When Cu2NbV3(PO4)6 (space group P1) is calculated with r2SCAN+U, the formation energy from the elements is -2.39 eV per atom.
When C₄H₁₀Cl₂N₂NiO₂ (space group P2₁/c) is calculated with r2SCAN+rVV10, the formation energy from the elements is -0.49 eV per atom.
We ran r2SCAN+rVV10 on RaLaAgTe3 (space group Cmcm) and found that its formation energy from the elements is -1.54 eV per atom.
When Ba₄SbOTe (space group Cmcm) is calculated with r2SCAN+rVV10, the formation energy from the elements is -1.86 eV per atom.
We ran DFT (r2SCAN) on HfZrCu₂Ge₄ (space group P4mm) and found that its formation energy from the elements is -0.46 eV per atom.
When K₂Mn(SeO₃)₂ (space group R3̄m) is calculated with r2SCAN+U, the formation energy from the elements is -1.61 eV per atom.
We ran DFT (r2SCAN) on YSc2Ga (space group P4/mmm) and found that its formation energy from the elements is -0.29 eV per atom.
We ran r2SCAN+rVV10 on Sn₅Te₄S (space group R3m) and found that its formation energy from the elements is -0.30 eV per atom.
We ran r2SCAN+rVV10 on La6As5Te (space group C2/m) and found that its formation energy from the elements is -1.87 eV per atom.
We ran r2SCAN+rVV10 on BaCuBr3 (space group P21/c) and found that its formation energy from the elements is -1.65 eV per atom.
When NaEuHgSb (space group F4̄3m) is calculated with r2SCAN+rVV10, the formation energy from the elements is -0.78 eV per atom.
We ran DFT (r2SCAN) on MgNiRhSn (space group F-43m) and found that its formation energy from the elements is -0.41 eV per atom.
We ran r2SCAN+rVV10 on NaCaBi (space group P6̄2m) and found that its formation energy from the elements is -0.84 eV per atom.
We ran DFT (r2SCAN) on Sr₂Ga₅Al₃ (space group P4̄m2) and found that its formation energy from the elements is -0.40 eV per atom.
We ran DFT (r2SCAN) on CoNi₃Ge₄ (space group Pm) and found that its formation energy from the elements is -0.22 eV per atom.
We ran DFT (r2SCAN) on Sc₄Rh₂InGa (space group R3̄m) and found that its formation energy from the elements is -0.75 eV per atom.
When Ti₃Ru₄Zn (space group P4/mmm) is calculated with DFT (r2SCAN), the formation energy from the elements is -0.65 eV per atom.
When MgMn₂V₄O₁₂ (space group C2) is calculated with r2SCAN+U, the formation energy from the elements is -2.38 eV per atom.
When CuSeF6 (space group P-1) is calculated with DFT (r2SCAN), the formation energy from the elements is -1.67 eV per atom.
We ran DFT (r2SCAN) on Sr6InSi2 (space group Immm) and found that its formation energy from the elements is -0.40 eV per atom.
We ran DFT (r2SCAN) on CrIr (space group Pmma) and found that its formation energy from the elements is -0.25 eV per atom.
When Sc₂Pt₄GaSi₃ (space group P4̄m2) is calculated with DFT (r2SCAN), the formation energy from the elements is -1.01 eV per atom.
We ran DFT (r2SCAN) on Rh5Al2As (space group Pbam) and found that its formation energy from the elements is -0.73 eV per atom.
We ran DFT (r2SCAN) on Ti₃Cu₂O (space group P4₁32) and found that its formation energy from the elements is -1.03 eV per atom.